DFT results

compound & case & method & remark & result \\
\hline
hydrogen-terminated silicon (111) with one Si-H bond per top-layer atom & etch step (*Si)GeF3 + HCl(g) → *SiH + GeClF3(g) (HCl breaking the last Ge-Si back bond), A$_{cell}$ = 1.15 nm² & rev-vdW-DF2//r2SCAN+rVV10 & not checked against measurements & E$_{ads}$ = E(surface + reactant) − E(surface) − E(reactant) -0.26 eV; E$_{rxn}$ (non-interacting products minus non-interacting reactants) 0.31 eV; relative energy of the adsorbed product state (separated reactants = 0) 0.09 eV; desorption energy E$_{des}$ of the volatile product 0.22 eV \\
low-cristobalite SiO$_{2}$(101) with 4.9 single silanol groups per square nanometre & reaction O-H* + Sn(NMe2)4 → O-Sn(NMe2)3* + HNMe2 (first ligand exchange), in-plane supercell area 1.63 nm² & HSE06-D3(BJ)//r2SCAN+rVV10 & not checked against measurements & adsorption energy before reaction, E(adsorbed) − E(separated) -1.42 eV; reaction energy with both reactants and products at infinite separation -1.54 eV; energy change from separated reactants to products still adsorbed on the surface -2.04 eV; energy of desorption of the gaseous product 0.50 eV \\
Si$_{0.5}$Ge$_{0.5}$(100)-(2×1) surface, each dimer atom capped by one H & etch step (*Si)2(*SiH)GeH + HF(g) → (*Si)2GeHF + *SiH2 (HF breaking the Ge-Si dimer bond), four-coordinate germanium site, initial bond distances 1.54 Å to hydrogen and 2.40, 2.41 and 2.44 Å to silicon, 1.22 nm² cell & HSE06-D3(BJ)//r2SCAN+rVV10 & not checked against measurements; one random arrangement of the alloy & E$_{ads}$ of the reactant prior to reaction (more negative = stronger binding) -0.14 eV; reaction energy from the separated reactants to the product -0.28 eV \\